First-principles data

Experimentally, unstrained Sc2Se3 (Sc2S3 type, orthorhombic, Fddd) has a density of 4.55 g/cm³ (298 K). When Sc2Se3 (space group Pnma) (-1% biaxial strain in the (100) plane) is calculated with r2SCAN, the lattice constant a is 10.67 Å, the lattice constant b is 3.748 Å, the lattice constant c is 10.53 Å, the density is 5.155 g/cm³, the mean distance to the nearest neighbour is 2.741 Å and the shortest distance from Sc to its first shell of neighbours is 2.727 Å.